First-principles data

r2SCAN run on FeMnZr (Imma, orthorhombic) finished: theoretical band gap = 0.00 eV
HSE06 run on BaCsPoF (P4/nmm, tetragonal) finished: theoretical band gap = 1.74 eV
HSE06 run on AlCu2BS4 (Pmn21, orthorhombic) finished: theoretical band gap = 2.72 eV
r²SCAN+rVV10 run on GaK2F5 (P4/mmm, tetragonal) finished: theoretical band gap = 6.59 eV